First-principles data

Q: What does r2SCAN give for the Ti-H pair (Ti_Al–H_i) in AlN (net spin 1 μB at charge +1 and 0 μB at charge 0, in a metastable form at charge +1) (remark: one charge is never the lowest (negative U))?
A: The mass-weighted atomic displacement between the relaxed +1 and 0 charge states is 1.24 amu^½ Å and the max. atomic displacement, +1/0 is 0.21 Å.

Q: What does optB88-vdW//rev-vdW-DF2 give for CF2C(O)CHC(CF)O on the Al/Cu-terminated η2-CuAl(001) surface, with a the longest and b the shortest cell axis (remark: the same calculation in rev-vdW-DF2 missed its lab check)?
A: The formation energy referenced to gas-phase H2O, CH4, HF and H2 is 6.67 eV.

Q: What does RPBE//r²SCAN+rVV10 give for the reaction O-H* + Mn(EtCp)2 → O-Mn(EtCp)* + EtCpH (first ligand exchange) on hydroxylated monoclinic HfO2(-111) surface with terminal and bridging OH densities of 2.3 and 2.3 nm⁻², respectively (1.31 nm² cell) (remark: r2SCAN+rVV10 missed its lab check on barriers; a lower path may exist)?
A: The energetic span of the reaction path, desorption included (largest rise from any state to a later one) is 1.61 eV.

Task: estimate the PBEsol on r²SCAN+rVV10 geometries result for a free-standing rutile (P42/mnm) GeO2(110) slab with 4 cation layers (2×1 cell, with 1 × (O added as a peroxide) on each face per 36 Å² cell) (remark: not checked against measurements).
Answer: surface energy σ (mean of both faces, relative to the crystal and free O2 at 0 K) 1.49 J m-2, energy with respect to bulk rutile (P42/mnm) and gas-phase O2 at 0 K 416.3 meV per cation, energy to add oxygen from O2 to the adsorbate-free film as peroxide, per added atom (negative if downhill) 1.098 eV and absolute vacuum-level difference between the two surfaces 0.00 eV

Task: estimate the PBEsol ΔSCF on r²SCAN+rVV10 geometries result for a surface Ta atom (bonded to 10 Ta, and to O of the adsorbate; level with the adsorbate-free surface's top heavy atom; one of 4 alike) beside intact adsorbed Mo(CO)6 on bare Ta(110) (coverage 0.81 per nm²) (remark: its lab check passed, but had no case like this).
Answer: Ta 4f7/2 BE (vs. EF, one-point calibration to experiment) 22.15 eV and Ta 4f7/2 chemical shift referenced to the substrate's own Ta 4f7/2 line 0.58 eV

Q: What does HSE06-D3(BJ) on r²SCAN+rVV10 geometries give for a parallel bilayer of MgBr2 on GaSe midway between AbbA BcA and AbbA CaB stacking (sites lettered from the bottom, anions in capitals, strained to a common lattice) (remark: not checked against measurements)?
A: The potential step (top vacuum minus bottom vacuum) is 78.6 mV.

Q: What does r2SCAN give for wz-CdSe (P6_3mc) with 1.39% In substitution on the Cd sublattice, 2.4×10²⁰ cm⁻³ (periodic array of neutral dopants, at the undoped r2SCAN+rVV10 lattice, no spin-orbit coupling) (remark: not checked against measurements)?
A: The Fermi energy above the conduction band edge for jellium doping of the pure host to the same electron density is 0.815 eV.

Q: What does DD-RSH-CAM give for substitutional Ag on the Si site (AgSi) in zircon-type HfO4Si (remark: less sure for a partly filled d or f shell)?
A: The charge-state transition level (−/+) referenced to the VBM is 2.90 eV, the charge-state transition level (−/+) under the CBM is 5.99 eV, the charge-state transition level (2−/−) referenced to the VBM is 3.69 eV, the charge-state transition level (2−/−) under the CBM is 5.21 eV, the charge-state transition level (3−/2−) referenced to the VBM is 5.29 eV and the charge-state transition level (3−/2−) under the CBM is 3.60 eV.